* ScGeSbSe4 (R3m), +0.8% (0001) biaxial strain: r²SCAN+rVV10 out-of-plane strain ε_⊥ for the (0001) orientation -0.843 %
* Au4Ga3Bi3 (P3m1), -0.5% biaxial strain in the (0001) plane: r²SCAN out-of-plane strain ε_⊥ for the (0001) orientation 0.631 %
* Zn8S5Se2Te (P3m1), -0.75% (0001) biaxial strain: r²SCAN out-of-plane strain ε_⊥ for the (0001) orientation 0.451 %
* Hf3SSe2Te3 (P3m1), -1.6% biaxial strain in the (0001) plane: r²SCAN+rVV10 out-of-plane strain ε_⊥ for the (0001) orientation 0.935 %
* SnPt4S3Se7 (P3m1), -2.25% (0001) biaxial strain: HSE06+D3 out-of-plane strain ε_⊥ for the (0001) orientation 4.865 %
* 9R perovskite BaSiO3, +0.75% (0001) biaxial strain: HSE out-of-plane strain ε_⊥ for the (0001) orientation -0.149 %
* ordered HfSe1.8Te0.2 (P3m1), -1% (0001) biaxial strain: r²SCAN+D3(BJ) out-of-plane strain ε_⊥ for the (0001) orientation 0.437 %
* CaLa2RhO6 (R-3), -1.5% (0001) biaxial strain: r²SCAN out-of-plane strain ε_⊥ for the (0001) orientation 1.391 %
* TaWMo2Se8 (P-6m2), +1.5% biaxial strain in the (0001) plane: r²SCAN+rVV10 out-of-plane strain ε_⊥ for the (0001) orientation -0.614 %
* Ti3NiS6 (R-3), +0.8% biaxial strain in the (0001) plane: r²SCAN out-of-plane strain ε_⊥ for the (0001) orientation -0.435 %
* CaSn2Te3 (P-3m1), -2% (0001) biaxial strain: HSE out-of-plane strain ε_⊥ for the (0001) orientation 1.902 %
* CoPtCu5 (R3m), +1.2% (0001) biaxial strain: r²SCAN out-of-plane strain ε_⊥ for the (0001) orientation -0.857 %
* BeCdHgSe3 (P3m1), +0.5% (0001) biaxial strain: HSE out-of-plane strain ε_⊥ for the (0001) orientation -0.346 %
* NiCo4Ge2 (R-3m), -0.75% biaxial strain in the (0001) plane: GGA-PBEsol out-of-plane strain ε_⊥ for the (0001) orientation 0.487 %
* ordered Sn0.4Si0.2Ge0.4 (R3m), -1.2% (0001) biaxial strain: r²SCAN out-of-plane strain ε_⊥ for the (0001) orientation 0.584 %
* V7Cr6 (R-3m), +3% (0001) biaxial strain: r²SCAN out-of-plane strain ε_⊥ for the (0001) orientation -3.200 %
* Cs2ReF6 (P-3m1), +0.75% biaxial strain in the (0001) plane: r²SCAN out-of-plane strain ε_⊥ for the (0001) orientation -0.782 %
* NaLaNiCuAs2 (P-6m2), +0.8% (0001) biaxial strain: r²SCAN out-of-plane strain ε_⊥ for the (0001) orientation -0.677 %
* Hf3PtSe8 (P-3m1), -1.5% (0001) biaxial strain: r²SCAN+D3(BJ) out-of-plane strain ε_⊥ for the (0001) orientation 0.945 %
* Ti2Si5C7 (R3m), -0.75% biaxial strain in the (0001) plane: r²SCAN out-of-plane strain ε_⊥ for the (0001) orientation 0.296 %
* Si3C2Sn (P3m1), +1.5% biaxial strain in the (0001) plane: r²SCAN out-of-plane strain ε_⊥ for the (0001) orientation -0.452 %
* CrVZrN3 (P3m1), -0.75% (0001) biaxial strain: GGA-PBEsol out-of-plane strain ε_⊥ for the (0001) orientation 0.657 %
* ZnSnCl6 (R-3), +3% (0001) biaxial strain: HSE out-of-plane strain ε_⊥ for the (0001) orientation -1.704 %
* Hf4AuGeC2 (P-6m2), -3% (0001) biaxial strain: r²SCAN out-of-plane strain ε_⊥ for the (0001) orientation 2.217 %